Mo2STe3 (space group P-3m1), P3m1 order with 14% unlike pairs
functional: rev-vdW-DF2
ρ: 7.164 g/cm³
average nearest-neighbour interatomic distance: 2.632 angstrom
a: 3.442 angstrom
unit cell dimension c: 27.41 angstrom